When the carbon-vacancy pair (C(N)–V(Al)) in wurtzite aluminum nitride in P63mc, no. 186 (charge -1, spin 1/2, about Cs symmetry, nucleus: Al with 4 N at 1.80 to 1.91 Å, 3.79 Å from the atom with the most spin, mean of 2 alike) is calculated with DD-PBE0 on HSE06 geometries (remark: this charge is never the stable one), the ²⁷Al quadrupolar coupling constant is -8.19 MHz and the net spin within the atom's Voronoi cell is -0.001 electrons.